r2SCAN+rVV10 gives Sn(100) [I4_1/amd] grown on SrNiF6(11-20) [R-3m] (remark: this method failed a lab check: work of separation) an ideal work of separation (W_sep) of 1.80 J/m².
r2SCAN+rVV10 predicts that Fm-3m Al(100) on Pnna GeAsSe(001) (remark: this method failed a lab check: work of separation) has an ideal work of separation (W_sep) of 0.427 J/m².
r2SCAN+rVV10 predicts that SrGa4(112) [I4/mmm] grown on Mo3B2(100) [P4/mbm] has an ideal work of separation (W_sep) of 3.35 J/m², a shortest interatomic distance across the interface of 2.38 Å and a work function difference (film minus the substrate) of -0.715 eV.
r2SCAN+rVV10 predicts that BN(110) [F-43m] grown on CdZnTe2(100) [P-4m2] [zincblende (110)] has an ideal work of separation (W_sep) of 0.281 J/m², a shortest interatomic distance across the interface of 2.65 Å and an interface dipole barrier of 0.396 eV.
r2SCAN+rVV10 gives Nd2O2Se(0001) [P-3m1] grown on Ta3N5(001) [Cmcm] an ideal work of separation (W_sep) of 1.70 J/m², a shortest interatomic distance across the interface of 2.02 Å and an interface dipole barrier of -0.109 eV.
r2SCAN+rVV10 gives BeTe(110) [F-43m] grown on SrZrO3(110) [Pm-3m] an ideal work of separation (W_sep) of 1.78 J/m², a shortest interatomic distance across the interface of 1.49 Å and an interface dipole barrier of 1.67 eV.
r2SCAN+rVV10 predicts that Ag(111) [Fm-3m] grown on ZnTiO3(0001) [R-3] (remark: this method failed a lab check: work of separation) has an ideal work of separation (W_sep) of 1.10 J/m².
r2SCAN+rVV10 gives Pm-3m Sc3InN(110) on Pbam Bi2Al4O9(010) (remark: this method failed a lab check: work of separation) an ideal work of separation (W_sep) of 2.84 J/m².
r2SCAN+rVV10 predicts that BaBr2(001) [Pnma] grown on Al2O3(11-23) [R-3c], lattice match 4 has an ideal work of separation (W_sep) of 1.10 J/m², a shortest interatomic distance across the interface of 2.34 Å and an interface dipole barrier of 0.106 eV.
r2SCAN+rVV10 predicts that Im-3m Fe(110) on Pmc21 ScAlN2(110) [wurtzite (10-10)] (remark: this method failed a lab check: work of separation) has an ideal work of separation (W_sep) of 2.62 J/m².
r2SCAN+rVV10 predicts that CrN(100) [Fm-3m] grown on KYS2(10-14) [R-3m] has an ideal work of separation (W_sep) of 0.679 J/m², a shortest interatomic distance across the interface of 2.53 Å and an interface dipole barrier of 0.577 eV.
r2SCAN+rVV10 gives Ag(111) [Fm-3m] grown on GdNbO4(22-1) [C2/c], lattice match 4 (remark: this method failed a lab check: work of separation) an ideal work of separation (W_sep) of 0.794 J/m².
r2SCAN+rVV10 predicts that HfO2(100) [Pca2_1] grown on BiVO4(010) [C2/c], lattice match 2 has an ideal work of separation (W_sep) of 2.33 J/m², a shortest interatomic distance across the interface of 2.22 Å and an interface dipole barrier of 0.128 eV.
r2SCAN+rVV10 gives Sb2Te2Se(0001) [R-3m] grown on WSe2(0001) [P6_3/mmc] an ideal work of separation (W_sep) of 0.269 J/m², a shortest interatomic distance across the interface of 3.67 Å and an interface dipole barrier of 0.0528 eV.
r2SCAN+rVV10 predicts that YSi2(103) [I4_1/amd] grown on V2MoO8(100) [Cmm2] (remark: this method failed a lab check: work of separation) has an ideal work of separation (W_sep) of 1.64 J/m².
r2SCAN+rVV10 predicts that P63mc BeO(11-20) on P42/mnm TiO2(100) has an ideal work of separation (W_sep) of 0.908 J/m², a shortest interatomic distance across the interface of 1.56 Å and an interface dipole barrier of -0.330 eV.
r2SCAN+rVV10 gives InGaO3(11-20) [P6_3/mmc] grown on FeSe2(101) [Pnnm] an ideal work of separation (W_sep) of 0.789 J/m², a shortest interatomic distance across the interface of 2.41 Å and an interface dipole barrier of 0.203 eV.
r2SCAN+rVV10 gives Bi(01-12) [R-3m] grown on TaON(11-1) [P2_1/c] (remark: this method failed a lab check: work of separation) an ideal work of separation (W_sep) of 0.510 J/m².
r2SCAN+rVV10 gives TaMoN(001) [P4/nmm] grown on ScAl3(100) [Pm-3m] an ideal work of separation (W_sep) of 1.80 J/m², a shortest interatomic distance across the interface of 2.23 Å and a work function difference (film minus the substrate) of -1.06 eV.
r2SCAN+rVV10 predicts that SrS(100) [Fm-3m] grown on AuI(001) [P4_2/ncm] has an ideal work of separation (W_sep) of 0.272 J/m², a shortest interatomic distance across the interface of 3.84 Å and an interface dipole barrier of -0.110 eV.
r2SCAN+rVV10 predicts that NbRuSb(110) [F-43m] grown on CuInS2(110) [I-42d] has an ideal work of separation (W_sep) of 1.91 J/m², a shortest interatomic distance across the interface of 2.40 Å and an interface dipole barrier of -0.868 eV.
r2SCAN+rVV10 gives Pnma LaScO3(100) on Fd-3m Ge(110) an ideal work of separation (W_sep) of 1.38 J/m², a shortest interatomic distance across the interface of 1.92 Å and an interface dipole barrier of -1.69 eV.
r2SCAN+rVV10 predicts that SrZrO3(010) [Pnma] grown on ZnRh2O4(100) [Fd-3m] has an ideal work of separation (W_sep) of 1.96 J/m², a shortest interatomic distance across the interface of 1.95 Å and an interface dipole barrier of -0.209 eV.
r2SCAN+rVV10 predicts that PdSi(101) [Pnma] grown on BaTiO3(11-20) [R3m] (remark: this method failed a lab check: work of separation) has an ideal work of separation (W_sep) of 0.925 J/m².
r2SCAN+rVV10 gives P63/mmc Na3Sb(0001) on R-3 MgTiO3(0001) an ideal work of separation (W_sep) of 1.51 J/m², a shortest interatomic distance across the interface of 2.35 Å and an interface dipole barrier of -0.0924 eV.
r2SCAN+rVV10 predicts that W(110) [Im-3m] grown on Ca3V2O8(11-2) [C2/m] (remark: this method failed a lab check: work of separation) has an ideal work of separation (W_sep) of 1.88 J/m².
r2SCAN+rVV10 predicts that AlSb(111)B [F-43m] grown on WSe2(0001) [P6_3/mmc] has an ideal work of separation (W_sep) of 0.357 J/m², a shortest interatomic distance across the interface of 2.53 Å and an interface dipole barrier of 0.522 eV.
r2SCAN+rVV10 gives SrGd2O4(100) [Pnma] grown on WSe2(0001) [P6_3/mmc] an ideal work of separation (W_sep) of 0.396 J/m², a shortest interatomic distance across the interface of 3.21 Å and an interface dipole barrier of -0.436 eV.
r2SCAN+rVV10 predicts that Pt(001) on LaAlO3(11−20) (rhombohedral perovskite structure) (remark: this method failed a lab check: a work of adhesion's change between two substrates) has a separation work of 1.44 J/m², an adhesion energy W_ad (capped at twice the metal's surface energy) of 1.44 J/m² and a contact angle of 115 °.
r2SCAN+rVV10 gives Cu(110) [Fm-3m] grown on AgInSe2(110) [I-42d] (remark: this method failed a lab check: work of separation) an ideal work of separation (W_sep) of 1.59 J/m².
r2SCAN+rVV10 predicts that Fm-3m Cu(110) on R-3 Ba2BiSbO6(10-14) (remark: this method failed a lab check: work of separation) has an ideal work of separation (W_sep) of 1.38 J/m².
r2SCAN+rVV10 gives Cmce BaB2Se6(001) on Fd-3m Si(110), fit 2 an ideal work of separation (W_sep) of 1.11 J/m², a shortest interatomic distance across the interface of 2.31 Å and an interface dipole barrier of -0.876 eV.